Simulation summary

Task: estimate the r²SCAN result for tetragonal O₂Si in #122 (at 600 K).
Answer: lattice contribution to the thermal conductivity parallel to a 8.5 W/mK, LTC along the b-axis 8.5 W/mK and κ_lat (c axis) 7.0 W/mK

Task: estimate the r²SCAN result for InPO4·2H2O in P21/c (at 300 K).
Answer: phononic part of the thermal conductivity 2.3 W/mK, lattice contribution to thermal conductivity in the isotopically pure limit 2.3 W/mK, lattice thermal conductivity of a polycrystal with 100 nm grains 1.9 W/mK, lattice component of thermal diffusivity 1.0 mm²/s and heat-capacity-weighted anharmonic phonon linewidth as a percentage of frequency 3.6

Q: What does r²SCAN+U give for monoclinic Mo₃O₁₄P₂Sr in #11 (at 600 K)?
A: The LTC along the b-axis is 1.7 W/mK and the κ_lat (c axis) is 1.4 W/mK.

Q: What does r²SCAN+U give for monoclinic CrO₉P₃ in #14 (at 600 K)?
A: The phononic part of the thermal conductivity is 1.7 W/mK, the lattice contribution to thermal conductivity in the isotopically pure limit is 1.7 W/mK, the lattice thermal conductivity of a polycrystal with 100 nm grains is 1.5 W/mK, the lattice component of thermal diffusivity is 0.73 mm²/s and the heat-capacity-weighted anharmonic phonon linewidth as a percentage of frequency is 2.9.

Task: estimate the r²SCAN+rVV10 result for pilsenite (Bi4Te3) in R-3m (at 300 K) (remark: metallic, and in good metals electrons carry most of the heat; the lattice part leaves out scattering by electrons, so may be too high).
Answer: κ_lat (c axis) 0.83 W/mK

Task: estimate the r²SCAN result for anhydrite (CaO₄S) in #63 (at 300 K).
Answer: phononic part of the thermal conductivity 6.2 W/mK, lattice contribution to thermal conductivity in the isotopically pure limit 6.2 W/mK, lattice thermal conductivity of a polycrystal with 100 nm grains 5.0 W/mK, lattice component of thermal diffusivity 2.9 mm²/s and heat-capacity-weighted anharmonic phonon linewidth as a percentage of frequency 1.4
As measured, it has a thermal conductivity of 5.6 W/(m K) (anhydrite, 298 K, k11 tensor component).

Task: estimate the r²SCAN result for orthorhombic B₃F₃Li₂O₄ in #19 (at 300 K).
Answer: lattice contribution to the thermal conductivity parallel to a 1.1 W/mK and LTC along the b-axis 2.1 W/mK

Q: What does r²SCAN give for Cs2Al2O(AsO4)2 in P-1 (at 300 K)?
A: The lattice contribution to the thermal conductivity parallel to a is 1.6 W/mK and the LTC along the b-axis is 1.7 W/mK.

Q: What does r²SCAN+U give for orthorhombic CaCoO₁₀Si₄ in #68 (at 300 K)?
A: The phononic part of the thermal conductivity is 1.8 W/mK, the lattice contribution to thermal conductivity in the isotopically pure limit is 1.8 W/mK, the lattice thermal conductivity of a polycrystal with 100 nm grains is 1.8 W/mK, the lattice component of thermal diffusivity is 0.88 mm²/s and the heat-capacity-weighted anharmonic phonon linewidth as a percentage of frequency is 3.8.

Q: What does r²SCAN+U give for rhombohedral La₂MgMnO₆ in #148 (at 600 K)?
A: The phononic part of the thermal conductivity is 1.7 W/mK, the lattice contribution to thermal conductivity in the isotopically pure limit is 1.7 W/mK, the lattice thermal conductivity of a polycrystal with 100 nm grains is 1.6 W/mK, the lattice component of thermal diffusivity is 0.51 mm²/s, the constant-volume heat capacity is 3.31 MJ/(m³ K) and the heat-capacity-weighted anharmonic phonon linewidth as a percentage of frequency is 6.5.

Task: estimate the r²SCAN result for monoclinic B₃Li₅Na₄O₉ in #15 (at 300 K).
Answer: κ_lat (c axis) 1.8 W/mK

Q: What does r²SCAN give for monoclinic C₂NaO₂ in #14 (at 300 K)?
A: The LTC along the b-axis is 1.5 W/mK.

Task: estimate the r²SCAN result for α-quartz-type BeF₂ (at 300 K).
Answer: lattice contribution to the thermal conductivity parallel to a 3.0 W/mK, LTC along the b-axis 3.0 W/mK and κ_lat (c axis) 5.5 W/mK

Task: estimate the r²SCAN result for trigonal C₂K₂Pd in #164 (at 300 K).
Answer: κ_lat (c axis) 18 W/mK

Task: estimate the r²SCAN+rVV10 result for triclinic Li₂C₂N₈·2H₂O in #2 (at 300 K).
Answer: phononic part of the thermal conductivity 7.8 W/mK, lattice contribution to thermal conductivity in the isotopically pure limit 7.8 W/mK, lattice thermal conductivity of a polycrystal with 100 nm grains 5.6 W/mK, lattice component of thermal diffusivity 4.0 mm²/s and heat-capacity-weighted anharmonic phonon linewidth as a percentage of frequency 1.5

Q: What does r²SCAN give for monoclinic CuO₆V₂ in #15 (at 300 K)?
A: The lattice contribution to the thermal conductivity parallel to a is 3.1 W/mK, the LTC along the b-axis is 3.0 W/mK and the κ_lat (c axis) is 3.8 W/mK.

Q: What does r²SCAN give for Al(OH)3 in P212121 (at 300 K)?
A: The phononic part of the thermal conductivity is 17 W/mK, the lattice contribution to thermal conductivity in the isotopically pure limit is 17 W/mK and the heat-capacity-weighted anharmonic phonon linewidth as a percentage of frequency is 1.2.
Experiment gives Al(OH)3 (gibbsite, P21/c) a thermal conductivity of 2.6 W/(m K) (polycrystal, 298 K).

Q: What does r²SCAN give for Th(AsO4)F in C2/m (at 300 K)?
A: The lattice contribution to the thermal conductivity parallel to a is 3.6 W/mK.

Q: What does r²SCAN give for Ho3Ga5O12 in Ia-3d (at 600 K)?
A: The phononic part of the thermal conductivity is 3.5 W/mK, the lattice thermal conductivity of a polycrystal with 100 nm grains is 2.4 W/mK and the lattice component of thermal diffusivity is 1.1 mm²/s.

Q: What does r²SCAN give for ZrTa(PO4)3 in R3c (at 300 K)?
A: The phononic part of the thermal conductivity is 1.6 W/mK, the lattice contribution to thermal conductivity in the isotopically pure limit is 1.6 W/mK, the lattice thermal conductivity of a polycrystal with 100 nm grains is 1.5 W/mK, the lattice component of thermal diffusivity is 0.86 mm²/s and the heat-capacity-weighted anharmonic phonon linewidth as a percentage of frequency is 3.4.

Q: What does r²SCAN give for triclinic B₃KO₆Zn in #2 (at 300 K)?
A: The lattice contribution to the thermal conductivity parallel to a is 2.8 W/mK, the LTC along the b-axis is 3.1 W/mK and the κ_lat (c axis) is 3.2 W/mK.

Task: estimate the r²SCAN+U result for monoclinic CaMnO₁₂P₃Ti in #9 (at 300 K).
Answer: lattice contribution to the thermal conductivity parallel to a 1.7 W/mK, LTC along the b-axis 1.6 W/mK and κ_lat (c axis) 1.6 W/mK

Q: What does r²SCAN give for KIn(CO3)2 in R-3 (at 300 K)?
A: The lattice contribution to the thermal conductivity parallel to a is 3.9 W/mK, the LTC along the b-axis is 3.9 W/mK and the κ_lat (c axis) is 1.4 W/mK.

Task: estimate the r²SCAN result for tetragonal BF₅Pd in #85 (at 300 K).
Answer: phononic part of the thermal conductivity 3.2 W/mK, lattice contribution to thermal conductivity in the isotopically pure limit 3.2 W/mK, lattice thermal conductivity of a polycrystal with 100 nm grains 2.8 W/mK, lattice component of thermal diffusivity 1.3 mm²/s and heat-capacity-weighted anharmonic phonon linewidth as a percentage of frequency 3.2